Simulation summary

Compound & Space group & System & Functional & Remark & Result & measured \\
\hline
Ga$_3$In$_2$Sb$_3$N$_8$ & Pm, monoclinic & lattice fixed to that of In$_2$Ga$_3$Al$_3$N$_8$ & DFT-r2SCAN & doubtful: the gap is so narrow that the bands may be inverted & hole mass (harmonic mean over directions) 1.108 m_e & - \\
cubic LaAlO3 & Pm-3m & +1.6% biaxial strain in the (001) plane & DFT (LDA) & - & energy relative to the unstrained cell 6.689 meV/atom; mean in-plane stress, positive in tension 6.336 GPa & - \\
Sc3RuIr2P3 & Amm2 & -1% biaxial strain in the (010) plane & DFT-PBEsol & - & lattice constant a 3.757 Å; lattice constant b 11.08 Å; lattice constant c 6.291 Å; density 9.048 g/cm³; mean distance to the nearest neighbour 2.494 Å; shortest distance from P to its first shell of neighbours 2.389 Å & - \\
Al$_3$Zr$_{10}$Sb$_3$ & P$\bar{6}$2m, hexagonal & (0001) in-plane biaxial strain of +2.4% & DFT-PBE & - & strain normal to the (0001) plane -1.039 % & - \\
TaPb$_2$ScO$_6$ & Amm2, orthorhombic & (001) in-plane biaxial strain of +1% & DFT-PBEsol & - & calculated band gap 2.78 eV & - \\
AlB$_3$N$_3$P & Imm2, orthorhombic & pressure: 3 GPa & rev-vdW-DF2 & - & lattice constant a 5.694 Å; lattice constant b 6.085 Å; lattice constant c 4.944 Å; density 2.567 g/cm³; mean distance to the nearest neighbour 1.546 Å; shortest distance from N to its first shell of neighbours 1.443 Å & - \\
NbSiC$_2$ & R3m, rhombohedral & - & PET-OMat-S (machine-learned potential) & - & formation energy 0.13 eV per atom & - \\
W2MoO9 & Cmmm & -2.4% uniaxial strain along [010] & DFT-PBEsol & - & energy relative to the unstrained cell 10.12 meV/atom; uniaxial stress, positive in tension -8.712 GPa & - \\
GaIn$_2$PAs$_2$ & Imm2, orthorhombic & (100) plane strained biaxially by +1.5%, remaining dimensions unchanged & DFT-PBE & - & calculated band gap 0.00 eV & - \\
gamma-CuI & F-43m & +1% biaxial strain in the (111) plane & GFN1-xTB (tight binding) & - & hole mass (harmonic mean over directions) 0.866 m_e; energy relative to the unstrained cell 1.673 meV/atom; mean in-plane stress, positive in tension 0.886 GPa & unstrained CuI (γ, F-43m): hole mass = 1.4 m_e \\
ordered In$_{0.25}$Al$_{0.75}$N & Cm, monoclinic & -1% [001] uniaxial strain & PET-OMAD-S (machine-learned potential) & - & energy relative to the unstrained cell 0.875 meV/atom; uniaxial stress, positive in tension -2.428 GPa & - \\
Sn$_2$CuAgNi$_4$ & R3m, rhombohedral & - & DFT-PBEsol & - & formation energy -0.02 eV per atom & - \\
InAgSe$_2$ & P3m1, trigonal & - & DFT-PBEsol & - & lattice constant a 4.287 Å; lattice constant c 6.924 Å; density 5.734 g/cm³; mean distance to the nearest neighbour 2.578 Å & InAgSe2 (chalcopyrite, I-42d): density = 5.82 g/cm³ (298 K) \\
ordered GeS$_{0.5}$Te$_{0.5}$ & Cm, monoclinic & -2.4% [100] uniaxial strain & DFT-PBE & - & lattice constant b 4.045 Å; lattice constant c 6.932 Å; density 5.189 g/cm³; mean distance to the nearest neighbour 2.606 Å; shortest distance from Ge to its first shell of neighbours 2.502 Å; mean transverse strain 0.392 % & - \\
wurtz-stannite SnCdLi$_2$S$_4$ & - & (010) in-plane biaxial strain of -1.5% & DFT-PBEsol & - & hole mass (harmonic mean over directions) 0.646 m_e & - \\
NiO & Fm$\bar{3}$m, cubic & (001) in-plane biaxial strain of -1.5% & rev-vdW-DF2 & not the ground state & net magnetic moment 0.54 μB per atom & - \\